First-principles data

NbOI$_2$-type TaOClBr monolayer, Cl/Br bridge-ordered, metals dimerized across Cl, zero-polarization structure, full cell relaxation
functional: DFT (LDA)
remark: not checked against measurements; it has no polar well
energy difference ΔE (this structure minus the polar one): 0.0 meV per 8-atom cell